First-principles data

We ran ωB97X-D3(BJ) on the gas-phase ligand-exchange TS for Pt(CH₃)₂(CO)₂ + AlH₃ → PtH(CH₃)(CO)₂ + AlH₂(CH₃) (singlet path) and found that its Pt···C separation in the bond undergoing cleavage is 2.14 Å, its Mayer bond order of the scissile platinum–carbon bond is 0.74, its Al···H separation in the bond undergoing cleavage is 1.64 Å, its Mayer bond order of the scissile aluminum–hydrogen bond is 0.81, its length of the developing platinum–hydrogen bond is 2.20 Å and its Mayer bond order of the developing platinum–hydrogen bond is 0.09.